{"formula": "cubic ordered Cd₀.₇₅Hg₀.₂₅Te", "sg": "P4̄3m", "xc": "PBEsol+D3(BJ)", "volume [Å3/atom]": 32.9}
{"formula": "Ga2AlPAs2", "sg": "I-4m2", "case": "at 2 GPa", "xc": "DFT-PBEsol", "volume [Å3/atom]": 21.3}
{"formula": "trigonal VNbN", "sg": "P31m", "xc": "r2SCAN+rVV10", "volume [Å3/atom]": 11.9}
{"formula": "orthorhombic AlMnF₅", "sg": "Immm", "case": "+0.8% (100) biaxial strain", "xc": "CHGNet 0.3.0 (machine-learned potential)", "remark": "without LO-TO splitting", "highest optical phonon frequency at Γ [cm-1]": 596}